Crystal, Space group, System, Method, Remark, Result
monoclinic Cd4SbB3O10, "Cm, No. 8", (010) plane strained biaxially by -2%, PBE, -, longest O bond length in the first coordination shell 1.999 Å; ε_⊥ (normal to the (010) plane) 1.590 %
AuAlTeSe, Pmm2, at 4 GPa, PBE+D3(BJ), -, volume per atom 22 Å3/atom
monoclinic PtNi3Ge2Si2, "Pm, No. 6", at 3 GPa, PBE, -, computed band-gap energy 0.0 eV
AgFeSnO4, Pmc21, -, PBE+U, -, magnetic moment 0.0 μ_B/atom
tetragonal Cs3NbO8, "I-42m, No. 121", -, PBE, -, volume per atom 20 Å3/atom
monoclinic Sc2Ti2Se7, "C2/m, No. 12", -, revTPSS, doubtful: it includes the strain energy of another functional's geometry, E_f -1.2 eV/atom
AlVO4, I-4m2, +0.5% biaxial strain in the (100) plane, PBE, doubtful, electron band mass 0.44 mₑ
tetragonal BaCaTi2O6, "P4/mmm, No. 123", uniaxial strain ε = +1% along [001], r²SCANh, -, computed band-gap energy 3.0 eV
orthorhombic YSc2AlN4, "Pmm2, No. 25", -, r²SCAN, -, volume per atom 12 Å3/atom
MoMnZnAl9, P-6m2, -, MACE-MPA-0 (machine-learned potential), -, lowest Γ-point phonon frequency excluding acoustic modes (imaginary reported as negative) -80.15 cm^-1
rhombohedral BiIn3O6, "R3, No. 146", "under biaxial strain of +2% in the (0001) plane, other dimensions fixed", PBEsol, -, nearest-neighbor distance averaged over all atoms 2.191 Å; shortest center-to-vertex distance in the In coordination polyhedron 2.147 Å; longest In bond length in the first coordination shell 2.304 Å
orthorhombic Ba2InCoO5, "Imma, No. 74", -, PBE+U, -, a 6.000 Å; lattice parameter b 15.76 Å; length of lattice vector c 6.121 Å